rhombohedral Ca₂BN₂F (space group R3̄m) was studied in DFT-r2SCAN, where its density equals 2.56 g cm⁻³, its decomposition energy (negative if stable) equals 98 meV per atom and its E_coh per atom equals 5.47 eV atom⁻¹. Experiment gives Ca2BN2F (orthorhombic, Pnma) a density of 2.745 g/cm³ (from X-ray cell).
Within r2SCAN+rVV10, monoclinic Cs₂RaCaI₆ (space group P2₁/c) is found to have a density of 4.33 g cm⁻³, a decomposition energy (negative if stable) of 47 meV per atom and an E_coh per atom of 3.28 eV atom⁻¹.
Within DFT-r2SCAN, orthorhombic LiBeBO₃ (space group C222₁) is found to have a density of 2.97 g cm⁻³, a decomposition energy (negative if stable) of 57 meV per atom and an E_coh per atom of 5.99 eV atom⁻¹.
CsScF4 (space group P4/mmm) was studied in DFT-r2SCAN, where its density equals 3.78 g cm⁻³ and its E_coh per atom equals 5.26 eV atom⁻¹.
Within DFT-r2SCAN, orthorhombic SrPdAl₂ (space group Cmcm) is found to have a density of 4.57 g cm⁻³, a decomposition energy (negative if stable) of -39 meV per atom, an E_coh per atom of 3.93 eV atom⁻¹ and an electronic density of states at the Fermi level N(EF) of 0.42 per eV per atom.
CaNiGa2 (space group Cmcm) was studied in DFT-r2SCAN, where its density equals 5.51 g cm⁻³, its decomposition energy (negative if stable) equals 5 meV per atom, its E_coh per atom equals 3.63 eV atom⁻¹ and its electronic density of states at the Fermi level N(EF) equals 0.45 per eV per atom.
Within DFT-r2SCAN, monoclinic Na₂Ga₃H₁₁ (space group Pm) is found to have a density of 1.99 g cm⁻³, a decomposition energy (negative if stable) of 39 meV per atom and an E_coh per atom of 2.36 eV atom⁻¹.
Within DFT-r2SCAN, trigonal CsCrBr₂Cl (space group P3₁21) is found to have a density of 4.39 g cm⁻³, a decomposition energy (negative if stable) of 21 meV per atom, an E_coh per atom of 3.19 eV atom⁻¹ and an electronic density of states at the Fermi level N(EF) of 0.18 per eV per atom.
monoclinic Hg₄SF₂ (space group C2) was studied in r2SCAN+D4, where its density equals 9.35 g cm⁻³.
trigonal LiMnVF₆ (space group P3̄1c) was studied in DFT-PBE, where its density equals 3.55 g cm⁻³ and its E_coh per atom equals 4.69 eV atom⁻¹. Measurements on LiMnVF6 (trigonal, LiMnGaF6 type, P321) find a density of 3.705 g/cm³ (X-ray density).
Within r2SCAN+rVV10, trigonal Mn₂Ga₂S₅ (space group P3̄m1) is found to have a density of 3.83 g cm⁻³, a decomposition energy (negative if stable) of 14 meV per atom and an E_coh per atom of 4.10 eV atom⁻¹. Experiment gives it a density of 3.73 g/cm³ (trigonal).
Within DFT-r2SCAN, monoclinic Ca₂PbIrO₆ (space group P2₁) is found to have a density of 7.19 g cm⁻³, a decomposition energy (negative if stable) of 24 meV per atom and an E_coh per atom of 5.06 eV atom⁻¹.